Simulation summary

a-InGaZnO (In:Ga:Zn = 3:2:1), O atom (bonded to 2 Ga and 1 Zn; 3.41 Å from the defect) at an O vacancy holding two H (charge +2; as one H on metal and a hydroxyl; the missing O was bonded to 2 In, 1 Ga and 1 Zn; nearest metals Zn at 1.8 Å, Ga at 1.9 Å, In at 2.8 Å, In at 2.8 Å and In at 3.2 Å) by HSE06 on r2SCAN geometries (remark: such values missed their lab check; a learned potential made the glass; the sign means little, as η is near 1) => quadrupole coupling C_Q of ¹⁷O 5.09 MHz
F/Si(100)-(2×1) (1 ML, one F per dimer atom), F atom (in F4S, which has no bond to the surface; bonded to S; F-S 1.75 Å; one of 2 alike) of reacted SF6 (split into F4S (with no bond to the surface) and 2 × F (on Si)), coverage 0.85 per nm² by r2SCAN ΔSCF on r2SCAN+rVV10 geometries (remark: its lab check passed, but had no case like this; other products may be lower) => core-level F 1s binding energy (from the vacuum level of the adsorbate-free surface, calibrated to one measured line) 691.11 eV
reaction Ta(CH3C(CH2)(CH3)N)(N(CH3)2)3* → Ta(N(CH3)2)3* + CH3C(CH2)(CH3)N* on N-terminated ε-TaN(10-11) by RPBE//rev-vdW-DF2 (remark: this method puts whole depositions too far uphill) => reaction energy (each species adsorbed separately) -1.09 eV
dissociation of adsorbed SiH4 into adsorbed SiH3 and adsorbed H on the Si-terminated (111) surface of CoSi2 precovered with 3.4 ethylcyclopentadienyl (EtCp) per nm², 1.49 nm² cell by harmonic transition-state theory on rev-vdW-DF2 (remark: this method missed its lab check on clean surfaces' barriers; the layer has a lower arrangement that the search missed; the barrier may be too high, as the path starts above the reactants' lowest state; DFT didn't follow the whole path) => log10 of the forward rate constant in s⁻¹ (200 °C) 0.8, log10 of the forward rate constant in s⁻¹ (300 °C) 2.6, log10 of the forward rate constant in s⁻¹ (400 °C) 3.8, log10 of the reaction probability per collision from the gas (300 °C, if the layer doesn't block it) -9.5
HCHO* → HCO* + H* on Ru(0001) already carrying 11.8 × 10¹⁴ F adatoms/cm², 1.02 nm² cell by rev-vdW-DF2 (remark: this method missed its lab check on clean surfaces' barriers; the barrier may be far too high, as the path may not begin at the reactant's lowest pose) => activation barrier from the adsorbed reactant 1.10 eV, reverse activation barrier from the separately adsorbed products 0.26 eV, energy of the transition state less that on the clean surface, both relative to the gas 1.17 eV
c-boron nitride, Ni_B center, charge 0, spin 3/2, about Td symmetry, nucleus: B with 4 N at 1.53 to 1.58 Å, 2.6 Å from the atom with the most spin, mean of 12 alike by HSE06 hybrid DFT (remark: the sign means little, as η is near 1) => quadrupole coupling eQVzz/h of ¹¹B 0.22 MHz, field-gradient asymmetry η 0.92
PtSSe/PtS2 heterobilayer (top/bottom) in AbC/AcB stacking, upper layer S-Pt-Se bottom to top, sites lettered from the bottom, anions in capitals, strained to a common lattice by r2SCAN+rVV10 (remark: not checked against measurements) => interlayer spacing between the facing atomic planes 2.868 Å, electrostatic potential step (vacuum above minus below) 806.5 mV, interlayer shear mode of rigid layers 19.0 cm-1, interlayer breathing mode of rigid layers 28.7 cm-1, electron transfer from the lower layer to the upper -2.78 ×10¹² cm⁻²
an extra Ir atom in amorphous Ta2O5, charge +3, mean over cells by r2SCAN meta-GGA (remark: a learned potential made the glass) => Bader charge of Ir (at the start of migration) 1.48 e, net spin moment (at the start of migration) 0.0 μB, distance from Ir to its nearest atom (at the start of migration) 2.00 Å, strain energy of the glass (at the start of migration) 4.11 eV
low-cristobalite SiO2 (101) facet terminated by single silanols at 4.9/nm², W atom (in F4W; bonded to 4 F, and to 2 O of the surface) of the adsorbed product of the step O-H* + O-WF5* → (O)2WF4* + HF (earlier: WF6 binds at O-H and loses F as HF), coverage 0.61 per nm² by r2SCAN ΔSCF on r2SCAN+rVV10 geometries (remark: not checked against measurements; the product may have lower forms; less sure, as electrons probably drifted into a level that the hole pulls down; less sure for a transition metal in a compound) => core-level W 4f7/2 binding-energy shift (relative to W bonded to 6 F in gaseous WF6) -2.33 eV, final-state (screening) part of the W 4f7/2 shift (relative to W bonded to 6 F in gaseous WF6) -1.54 eV
reaction Al(Me-amd)I* → Al(Me-amd)* + I* on Al/Cu-terminated θ-CuAl2(101), Me-amd: N,N'-dimethylacetamidinate by harmonic transition-state theory on r2SCAN+rVV10//rev-vdW-DF2 (remark: the same calculation in rev-vdW-DF2 missed its lab check on barriers) => log10 of the forward rate constant in s⁻¹ (200 °C) 11.7, log10 of the forward rate constant in s⁻¹ (300 °C) 12.1, log10 of the forward rate constant in s⁻¹ (400 °C) 12.4, log10 of the backward rate constant in s⁻¹ (300 °C, per site at unit coverages) 10.6
clean NiSi(010) (Pnma setting, b the shortest axis), C atom (bonded to 3 H and C; 3.8 Å above the adsorbate-free surface's top heavy atom; one of 2 alike) of intact adsorbed SiH2(NEt2)2, coverage 0.44 per nm² by PBEsol ΔSCF on r2SCAN+rVV10 geometries (remark: not checked against measurements; the thin slab distorts; the surface is metastable, as it has a lower form) => core-level C 1s binding-energy shift (relative to C bonded to 3 H and C in gaseous SiH2(NEt2)2, after adding the adsorbate-free surface's work function) -0.66 eV
Ni2Si (Pnma), Br migration by the interstitial mechanism, at rest Br takes a site of Si and pushes that atom out, in the fastest direction, along [001] by PBEsol + harmonic transition-state theory on rescaled r2SCAN geometries and vibrations (remark: not checked against measurements; the whole cell distorts with the interstitial, so it may depend much on the cell's size; the small cell strains the interstitial, raising its energy; the small cell strains the saddle, raising its energy; the whole cell distorts at a saddle, so it may depend much on the cell's size; one saddle of the network is mostly a move of host atoms, with an assumed prefactor; an unconverged hop may be higher; a lower path may have been missed; most of the impurity would be trapped at vacancies, so a measured diffusivity would be lower) => log10 of the diffusivity in m²/s (100 °C) -18.8, log10 of the diffusivity in m²/s (400 °C) -13.6, log10 of the diffusivity in m²/s (800 °C) -11.2, activation energy of diffusion (Arrhenius slope at 400 °C) 0.86 eV, log10 of the diffusion prefactor D0 in m²/s (400 °C) -7.2
Mo(N(CH3)2)4* ⟶ Mo(N(CH3)2)3* + N(CH3)2* over Mo(321) with preadsorbed O at 10.8 atoms nm⁻², 1.67 nm² cell by optB88-vdW//rev-vdW-DF2 (remark: the same calculation in rev-vdW-DF2 missed its lab check on clean surfaces' barriers; the barrier may be far too high, as the path may not begin at the reactant's lowest pose; the layer rearranges into a higher form than its reference, and a lower one may exist) => energy of the transition state relative to the gas-phase reactant -3.00 eV
amorphous oxide of In and Ga in the atomic ratio 1:2, In atom (bonded to 6 O; 3.98 Å from the defect) at an O vacancy holding one H (charge -1; as H on metal; the missing O was bonded to 1 In and 2 Ga; nearest metals Ga at 1.7 Å, Ga at 1.9 Å, In at 2.2 Å, In at 3.2 Å and Ga at 3.5 Å) by LAK on r2SCAN geometries (remark: such values missed their lab check, which had only other elements; a learned potential made the glass; the structure isn't a minimum in HSE06; metals trap two of the electrons, and in HSE06 such forms are almost never as stable as charge +1) => quadrupole coupling C_Q of ¹¹⁵In -153 MHz
a-InGaZnO (In:Ga:Zn = 1:3:2), H atom (neighbours Ga at 1.88 Å (which has 5 O), In at 1.89 Å (5 O), Zn at 1.96 Å (4 O); nearest O at 2.33 and 2.44 Å) at interstitial H (charge -1; as H on metal; nearest metals In at 1.9 Å, Ga at 1.9 Å, Zn at 2.0 Å, Ga at 3.1 Å and Ga at 3.3 Å) by LAK on r2SCAN geometries (remark: such values missed their lab check, which had only other elements; a learned potential made the glass; usually not the lowest form at this charge) => quadrupole coupling C_Q of ²H -0.041 MHz, field-gradient asymmetry η 0.70
gas-phase reaction Hf(OMe)4 → Hf(OMe)3 + OMe by a collision-limit estimate on ωB97M-V//PBE0-D3(BJ) (remark: not checked against measurements) => log10 of an upper bound on the high-pressure rate constant in s⁻¹ (200 °C) -33.3, log10 of an upper bound on the high-pressure rate constant in s⁻¹ (300 °C) -23.9, log10 of an upper bound on the high-pressure rate constant in s⁻¹ (400 °C) -17.3
amorphous In-Ga oxide (In:Ga = 1:5), O atom (bonded to 4 Ga; 3.03 Å from the defect) at an O vacancy (charge 0; the missing O was bonded to 3 Ga; nearest metals Ga at 1.4 Å, Ga at 1.7 Å, Ga at 2.8 Å, Ga at 3.1 Å and Ga at 3.3 Å) by HSE06 on r2SCAN geometries (remark: such values missed their lab check; a learned potential made the glass; includes a lasting rearrangement of the glass; the sign means little, as η is near 1) => quadrupole coupling C_Q of ¹⁷O 2.78 MHz
a-InGaZnO (In:Ga:Zn = 2:1:3), Ga atom (bonded to 5 O; 3.76 Å from the defect) at interstitial H (charge -1; as a hydroxyl; nearest metals Zn at 2.3 Å, In at 2.5 Å, Zn at 2.6 Å, In at 2.8 Å and In at 2.8 Å) by r2SCAN meta-GGA (remark: such values missed their lab check; a learned potential made the glass; it may ionize in a larger cell; metals trap two of the electrons, and in HSE06 such forms are almost never as stable as charge +1) => quadrupole coupling C_Q of ⁷¹Ga 10.4 MHz, field-gradient asymmetry η 0.66
wurtzite aluminum nitride (#186), Mg_Al–Mg_Al pair, in its lowest form at each charge by HSE06 hybrid DFT (remark: not checked against measurements) => change in formation energy at a hydrostatic volume change of -1.5% (charge 0) 208 meV, change in formation energy at a hydrostatic volume change of +1.5% (charge 0) -210 meV, change in formation energy at -2% biaxial strain in the (001) plane (charge 0) 671 meV, change in formation energy at +2% biaxial strain in the (001) plane (charge 0) -720 meV, change in formation energy at -1% strain under uniaxial stress along [100] in the most favourable orientation (charge 0) 119 meV, change in formation energy at +1% strain under uniaxial stress along [100] in the most favourable orientation (charge 0) -133 meV
diamond-cubic Ge (Fd-3m), Pt on Ge's site, at the measured lattice, charge -1, spin 1/2, about Cs symmetry, nucleus: Ge with 4 Ge at 2.44 to 2.45 Å, 4.02 Å from the atom with the most spin, mean of 2 alike by HSE06 hybrid DFT (remark: sensitive to the k-mesh) => net spin on the atom (in its Voronoi cell) 0.046 electrons, net s spin on the atom (in its PAW sphere) 0.005 electrons, net p spin on the atom (in its PAW sphere) 0.019 electrons, net d spin on the atom (in its PAW sphere) 0.003 electrons
LiF (100) surface, ligand transfer F* + GaCl3 → Cl* + GaFCl2, which hands Cl to a top Li atom (originally bonded to 5 F), 1.18 nm² cell by r2SCAN+rVV10 (remark: the product has a lower form) => zero-point correction to the reaction energy (from the separated reactants to the separated products) 0.02 eV
amorphous oxide of Ga and Zn in the atomic ratio 5:1, Ga atom (bonded to 4 O; 2.53 Å from the defect) at interstitial H (charge -1; as H on metal; nearest metals Ga at 1.5 Å, Zn at 2.1 Å, Ga at 2.5 Å, Ga at 2.8 Å and Ga at 2.9 Å) by HSE06 on r2SCAN geometries (remark: such values missed their lab check; a learned potential made the glass; usually not the lowest form at this charge) => quadrupole coupling C_Q of ⁷¹Ga 13.1 MHz
adsorbed Co monomer on a pseudomorphic Ni double layer on Cu(100) by RPBE (remark: the same calculation in r2SCAN+rVV10 missed its lab check on metal adatoms; the added element's arrangement is assumed) => adsorption energy from the free atom (negative if bound) -3.585 eV
Cl_i defect in amorphous Ga-Zn oxide, cation ratio Ga:Zn = 1:2, mean over sites by r2SCAN meta-GGA (remark: a learned potential made the glass; not checked against measurements; a lower hop is often missed; one hop doesn't show how mobile it is) => lowest single-hop barrier (charge -1, Cl moves to another place) 0.85 eV
bare WC(0001), ending in W, ordered monolayer of the carboxylic acid C11H5F17O2 (R-COOH → RCOO* + ½ H2, R = 1H,1H,2H,2H-perfluorodecyl) by optB88-vdW on rev-vdW-DF2 geometries (remark: not checked against measurements; a small difference, which magnifies errors; at one density or more, a carboxylate has bent over, and binds through its carbon too) => reaction energy per added molecule (on going from 2.28 to 2.73 per nm², negative if favourable) -3.7 eV, reaction energy per added molecule (on going from 2.73 to 3.42 per nm², negative if favourable) -3.0 eV
gaseous SeF3, name: selenium trifluoride by binary-encounter-Bethe (BEB) theory on Hartree-Fock orbitals with an ωB97M-V threshold (remark: this method missed its lab check) => peak total electron-impact ionization cross section 5.84 Å²
Si-N bond breaking by H3PO4(aq) in SiCN modeled as a Si(NH2)3-N(CH3)SiH3 cluster, 3 further explicit waters, etchant at 1 mol/L, associative path by B3LYP-D4/C-PCM (remark: this method missed its lab check; probably overstates the barrier, as another protonated group would leave first; ωB97M-V's Si-N barriers are far below those from measured etch rates) => Gibbs energy rise at 25 °C (between the two points that set ωB97M-V's barrier) 34.5 kJ/mol
oxygen vacancy with incorporated hydrogen near the interface between amorphous ZrO2 and the amorphous Al2O3 beneath it, 1.8 Å into the amorphous ZrO2 from interface 1 by HSE06 hybrid DFT (remark: one site in one model; a lower structure may be missing; the passivant doesn't stay bonded at the defect; its depth differs with its charge; not checked against measurements) => binding energy (positive if bound) relative to a free H atom (charge +2 before and after) 0.48 eV, binding energy (positive if bound) relative to a free H atom (Fermi level at the VBM of amorphous ZrO2) 4.71 eV, binding energy (positive if bound) relative to a free H atom (Fermi level at mid-gap of amorphous ZrO2) 2.18 eV
a Si vacancy near the interface of nitrided SiO2 on the polar faces of 4H-SiC, 3.8 Å into the 4H-SiC from interface 2, the C face, (000-1), of 4H-SiC against nitrided SiO2, at a site bonded to 4 C by HSE06 hybrid DFT (remark: one site in one model; the defect moves or rebonds away from this site; its rebonding leaves an atom further out short of a bond; this method missed its lab check) => vertical level above valence band of 4H-SiC (charge +2 to +1) 1.58 eV, relaxation energy after the vertical transition (charge +2 to +1) 0.36 eV, vertical level above valence band of 4H-SiC (charge +1 to +2) 0.85 eV, relaxation energy after the vertical transition (charge +1 to +2) 0.37 eV, mass-weighted displacement ΔQ between the charge states (+2/+1) 0.7 amu^½ Å
Sb in place of one Si atom in the top plane of the Si/Ti-terminated TiSi(210) surface, axes b < c < a by rev-vdW-DF2 (remark: this method missed its lab check on pure metals) => substitution energy (Sb taken from gaseous SbH3 minus 3/2 H2, Si returned to solid Si) -1.90 eV, segregation energy (from the like site 5.0 Å deep, negative if this site is favored) -2.27 eV
hexagonal La2O3 (P-3m1), Y on La's site next to Zr on La's site, charge -1, atom: O with 1 Zr at 2.16 Å, 1 Y at 2.21 Å and 2 La at 2.42 Å, 2.2 Å from the defect by r2SCAN meta-GGA => Bader charge of O (ground state) -1.41 e, change in the Bader charge of O (from the perfect crystal) -0.05 e
cubic gallium phosphide, O_P–Zn_Ga pair, in its lowest form at each charge by HSE06 hybrid DFT (remark: the pair may not be bound; not checked against measurements) => relaxation volume (charge -2, Fermi level at the valence band top) -13.9 Å³, relaxation volume (charge -2, Fermi level at the conduction band bottom) -7.6 Å³, slope of the formation energy with tensile biaxial strain in the (001) plane (charge -2, Fermi level at the valence band top, minimum over orientations) 35 meV/%, slope of the formation energy with tensile biaxial strain in the (001) plane (charge -2, Fermi level at the valence band top, maximum over orientations) 171 meV/%, slope of the formation energy with tensile strain under uniaxial stress along [110] (charge -2, Fermi level at the valence band top, minimum over orientations) -49 meV/%, slope of the formation energy with tensile strain under uniaxial stress along [110] (charge -2, Fermi level at the valence band top, maximum over orientations) 86 meV/%